Computed values

Task: estimate the HSE06 on r²SCAN geometries result for an O atom (bonded to 2 In and 2 Zn; 2.73 Å from the defect) at an O vacancy holding two H (charge +2; as one H on metal and a hydroxyl; the missing O was bonded to 1 In and 3 Zn; nearest metals Zn at 1.9 Å, In at 1.9 Å, Zn at 2.0 Å, Zn at 3.1 Å and Zn at 3.2 Å) in amorphous InGaZnO4 of low density (4.75 g/cm³) (remark: such values missed their lab check; a learned potential made the glass).
Answer: ¹⁷O C_Q 2.53 MHz

Q: What does LAK on r²SCAN geometries give for an O atom (bonded to 1 In, 1 Ga and 2 Zn at 1.84 to 2.38 Å) (the lower in coupling of 2 such) in amorphous In-Ga-Zn oxide (In:Ga:Zn = 1:1:4) (defect-free, quenched sample 2) (remark: such values missed their lab check; a learned potential made the glass)?
A: The ¹⁷O C_Q is 1.58 MHz.